Simulation summary

Q: What does PBEsol give for Ca₂ScSbO₆ in P4/mmm, #123?
A: The volume is 12.7 A^3/atom.

Q: What does r²SCAN give for Ba₂Zr₂O₅ in P4/mmm, #123?
A: The volume is 16.3 A^3/atom.